{"formula": "BaMg5Cu2", "sg": "Immm", "xc": "DFT (r2SCAN)", "average volume per atom [Å³ per atom]": 24}